r2SCAN meta-GGA gives LiSbTeO$_6$ (P$\bar{3}$1c) an electron polaron level depth (E$_{CBM}$ − ε$_{pol}$) of 1.66 eV and an energy gain on self-trapping of an excess electron of 0.14 eV. r2SCAN meta-GGA predicts that zircon-type neodymium vanadate has an electron polaron level depth (E$_{CBM}$ − ε$_{pol}$) of 1.10 eV and an energy gain on self-trapping of an excess electron of 0.32 eV. r2SCAN meta-GGA predicts that BaSrHfSnO$_6$ (F$\bar{4}$3m) has an electron polaron level depth (E$_{CBM}$ − ε$_{pol}$) of 1.83 eV, an energy gain on self-trapping of an excess electron of 0.41 eV and a self-trapping energy E$_{ST}$ of an electron polaron on a metal or metalloid atom of 0.41 eV. r2SCAN meta-GGA predicts that Ba$_5$Au$_2$O$_8$ (I4/mmm) has an electron polaron level depth (E$_{CBM}$ − ε$_{pol}$) of 1.55 eV, an energy gain on self-trapping of an excess electron of 0.47 eV and an Au-site electron polaron level below the conduction band edge of 1.55 eV. r2SCAN meta-GGA predicts that ferroelectric lithium tantalate (R3c) has an electron polaron level depth (E$_{CBM}$ − ε$_{pol}$) of 0.90 eV, an energy gain on self-trapping of an excess electron of 0.18 eV and a Ta-site electron polaron level below the conduction band edge of 0.90 eV. r2SCAN meta-GGA gives Ba$_3$Ti$_2$O$_7$ (Fmm2) an electron polaron level depth (E$_{CBM}$ − ε$_{pol}$) of 0.99 eV, an energy gain on self-trapping of an excess electron of 0.24 eV and a Ti-site electron polaron level below the conduction band edge of 0.99 eV. r2SCAN meta-GGA predicts that K2MoO4 (C2/m) has an electron polaron level depth (E$_{CBM}$ − ε$_{pol}$) of 2.30 eV, an energy gain on self-trapping of an excess electron of 1.00 eV and a Mo-site electron polaron level below the conduction band edge of 2.30 eV. r2SCAN meta-GGA predicts that Ti$_3$Sb$_4$O$_{12}$ (Ccc2) has an electron polaron level depth (E$_{CBM}$ − ε$_{pol}$) of 1.67 eV, an energy gain on self-trapping of an excess electron of 0.78 eV and a self-trapping energy E$_{ST}$ of an electron polaron on a metal or metalloid atom of 0.78 eV. r2SCAN meta-GGA gives ordered Mg$_{0.5}$Cd$_{0.5}$TiO$_3$ (R3) an electron polaron level depth (E$_{CBM}$ − ε$_{pol}$) of 1.33 eV, an energy gain on self-trapping of an excess electron of 0.54 eV and a self-trapping energy E$_{ST}$ of an electron polaron on a metal or metalloid atom of 0.54 eV. r2SCAN meta-GGA gives LiTa3O8 (C2/c) an electron polaron level depth (E$_{CBM}$ − ε$_{pol}$) of 0.79 eV, an energy gain on self-trapping of an excess electron of 0.16 eV and a Ta-site electron polaron level below the conduction band edge of 0.79 eV. r²SCAN+rVV10 predicts that Pb2MoO5 (C2/m) has an electron polaron level depth (E$_{CBM}$ − ε$_{pol}$) of 1.42 eV, an energy gain on self-trapping of an excess electron of 0.48 eV and a Mo-site electron polaron level below the conduction band edge of 1.42 eV.